compound, symmetry, system, functional, remark, result
Ba₂SbBr, R3̄m, fixed Ba₂BiBr cell, DFT-PBEsol, -, G_Hill 12.03 GPa; Hill-averaged Young's modulus 30.22 GPa; C11 42.94 GPa; C12 14.56 GPa; C13 14.88 GPa
cadmium metastannate (CdSnO₃), R3̄, fixed MgSnO₃ cell, DFT-PBEsol, -, G_Hill 47.80 GPa; Hill-averaged Young's modulus 134.1 GPa; C11 396.9 GPa; C12 281.0 GPa; C13 191.0 GPa
MnAlSi, P4/nmm, -, PET-OMat-S (machine-learned potential), -, G_Hill 67.61 GPa; Hill-averaged Young's modulus 175.0 GPa; C11 210.5 GPa; C12 107.1 GPa; C13 84.17 GPa; C33 313.7 GPa
Ga₂Al₅As₄Bi₃, R3m, -, DFT (r2SCAN), -, G_Hill 33.59 GPa; Hill-averaged Young's modulus 84.41 GPa; C11 107.6 GPa; C12 35.75 GPa; C13 28.28 GPa; C33 120.7 GPa
zinc metastannate (ZnSnO₃), P4/mbm, -, rigid-ion Morse (force field), -, G_Hill 59.22 GPa; Hill-averaged Young's modulus 157.5 GPa; C11 228.0 GPa; C12 130.0 GPa; C13 75.37 GPa; C33 380.2 GPa
RbZnP, P-6m2, -, PET-MAD-S 1.6 (machine-learned potential), -, G_Hill 29.05 GPa; Hill-averaged Young's modulus 70.56 GPa; C11 114.0 GPa; C12 26.99 GPa; C13 11.48 GPa; C33 63.00 GPa
CrNiSb₂, P6₃/mmc, -, MACE-MPA-0 (machine-learned potential), not the ground state, G_Hill 29.49 GPa; Hill-averaged Young's modulus 75.82 GPa; C11 90.83 GPa; C12 38.76 GPa; C13 45.17 GPa; C33 90.99 GPa
CuInCs₄As₂, C2/m, -, PET-OMAD-S (machine-learned potential), -, G_Hill 7.31 GPa; Hill-averaged Young's modulus 19.11 GPa; Hill-averaged Poisson ratio 0.307; longitudinal wave speed cL in a polycrystal 2.260 km/s; transverse sound velocity vt of the polycrystalline aggregate 1.192 km/s; Debye temperature (elastic) 121.7 K
Ga4As3Sb, P-43m, -, DFT (r2SCAN), -, G_Hill 43.27 GPa; Hill-averaged Young's modulus 106.7 GPa; C11 107.4 GPa; C12 46.16 GPa; C44 54.54 GPa
Ti5TaFe6, Immm, -, SevenNet-l3i5 (machine-learned potential), -, G_Hill 50.74 GPa; Hill-averaged Young's modulus 140.2 GPa; Hill-averaged Poisson ratio 0.382; longitudinal wave speed cL in a polycrystal 5.780 km/s; transverse sound velocity vt of the polycrystalline aggregate 2.527 km/s; Debye temperature (elastic) 359.9 K
TiScP₂, P4/mmm, -, PET-OMAD-S (machine-learned potential), -, G_Hill 67.68 GPa; Hill-averaged Young's modulus 169.9 GPa; C11 201.2 GPa; C12 116.4 GPa; C13 27.99 GPa; C33 293.0 GPa
TiZr₂HfN₄, Fmmm, -, MACE-MPA-0 (machine-learned potential), -, G_Hill 133.1 GPa; Hill-averaged Young's modulus 341.7 GPa; highest Γ-point phonon frequency of the simulation cell 538.1 cm⁻¹; ΔE relative to the Pmmm configuration -12.50 meV/atom; Hill-averaged Poisson ratio 0.283; longitudinal wave speed cL in a polycrystal 7.247 km/s
ZnHgMgSe₃, Imm2, -, SevenNet-l3i5+D3(BJ) (machine-learned potential), -, G_Hill 14.19 GPa; Hill-averaged Young's modulus 38.95 GPa; Hill-averaged Poisson ratio 0.372; longitudinal wave speed cL in a polycrystal 3.526 km/s; transverse sound velocity vt of the polycrystalline aggregate 1.591 km/s; Debye temperature (elastic) 180.2 K
PtRu₂Sc₃, P4/mmm, -, MACE-MPA-0 (machine-learned potential), -, G_Hill 66.82 GPa; Hill-averaged Young's modulus 174.2 GPa; C11 260.9 GPa; C12 90.07 GPa; C13 90.33 GPa; C33 266.6 GPa
RbYBiH, R3m, on the lattice of RbInBiH, PET-OMAD-S (machine-learned potential), -, G_Hill 4.38 GPa; Hill-averaged Young's modulus 12.39 GPa; C11 24.49 GPa; C12 22.64 GPa; C13 20.31 GPa; C33 42.35 GPa
Rb2MgH4, I4/mmm, -, MACE-MPA-0 (machine-learned potential), -, G_Hill 13.77 GPa; Hill-averaged Young's modulus 34.63 GPa; C11 41.46 GPa; C12 13.22 GPa; C13 14.65 GPa; C33 46.98 GPa
Ca₃Al₃Ge₂NbO₁₄, P321, fixed Ca₃Al₃Si₂NbO₁₄ cell, DFT (r2SCAN), -, G_Hill 46.19 GPa; Hill-averaged Young's modulus 123.4 GPa; C11 164.4 GPa; C12 92.15 GPa; C13 94.18 GPa
Bi₂Ba, Fd3̄m, -, MACE-MPA-0 (machine-learned potential), -, G_Hill 4.93 GPa; Hill-averaged Young's modulus 14.11 GPa; ΔE relative to P21/m 73.44 meV/atom; Hill-averaged Poisson ratio 0.430; longitudinal wave speed cL in a polycrystal 2.210 km/s; transverse sound velocity vt of the polycrystalline aggregate 0.774 km/s
AuSr₂O₂I, R3̄m, fixed Ba₂AuO₂I cell, DFT-PBEsol, -, G_Hill 14.51 GPa; Hill-averaged Young's modulus 36.10 GPa; C11 49.19 GPa; C12 15.80 GPa; C13 7.90 GPa
MgCdS2, P4/mmm, -, DFT (LDA), -, G_Hill 47.04 GPa; Hill-averaged Young's modulus 119.9 GPa; C11 151.0 GPa; C12 61.16 GPa; C13 53.31 GPa; C33 158.3 GPa
Zn₃Cd₂S₂Te₃, R3m, -, Stillinger-Weber (force field), -, G_Hill 27.77 GPa; Hill-averaged Young's modulus 72.80 GPa; C11 106.6 GPa; C12 48.12 GPa; C13 40.94 GPa; C33 104.3 GPa
CuCo, Amm2, -, PET-OMat-S (machine-learned potential), -, G_Hill 64.18 GPa; Hill-averaged Young's modulus 170.7 GPa; Hill-averaged Poisson ratio 0.330; longitudinal wave speed cL in a polycrystal 5.308 km/s; transverse sound velocity vt of the polycrystalline aggregate 2.676 km/s; Debye temperature (elastic) 397.5 K
Sn₃Ag₂Ba, P6/mmm, -, SevenNet-l3i5 (machine-learned potential), -, G_Hill 7.89 GPa; Hill-averaged Young's modulus 22.46 GPa; C11 57.94 GPa; C12 42.88 GPa; C13 39.53 GPa; C33 79.49 GPa
Ti2Ni3Rh3, R-3m, -, PET-OMat-S (machine-learned potential), -, G_Hill 108.5 GPa; Hill-averaged Young's modulus 278.1 GPa; C11 379.6 GPa; C12 141.0 GPa; C13 115.6 GPa; C33 404.1 GPa